Task: estimate the DD-PBE0 on HSE06 geometries result for Rh at the Ga position (Rh_Ga) in wurtzite gallium mononitride (charge -1, spin 3/2, about C3v symmetry, nucleus: Rh with 4 N at 2.13 Å, part of the defect and with the most spin) (remark: transition-metal guests' couplings missed their lab check; the orbital term is left out, and may be large).
Answer: isotropic hyperfine constant a_iso of rhodium-103 41.5 MHz and anisotropic ¹⁰³Rh hyperfine constant b (A∥ = a + 2b) 0.10 MHz